Calculated properties

compound	case	method	remark	initial-state Ga 1s core-level shift (CLS) from the mean Ga binding energy in the defect-free film [eV]	defect-induced initial-state shift in the Ga 1s binding energy of the same atom [eV]
amorphous InGaZnO4	Ga atom (bonded to 4 O; 3.11 Å from the defect) at an O vacancy holding two H (charge +2; as one H on metal and a hydroxyl; the missing O was bonded to 3 In and 1 Zn; nearest metals Zn at 1.7 Å, In at 2.2 Å, In at 2.3 Å, In at 2.5 Å and Zn at 3.0 Å)	r²SCAN	not checked against measurements; a learned potential made the glass; without the cell's charged background, about 0.2 eV higher per unit of positive charge; with the core hole its sign may differ	0.02	0.03